tetragonal ScRh2NiB (P4/mmm), neutral Sc-site vacancy, 30-atom cell, from the pure elements
functional: PET-MAD-S 1.6 (machine-learned potential)
ΔEf: 4.82 eV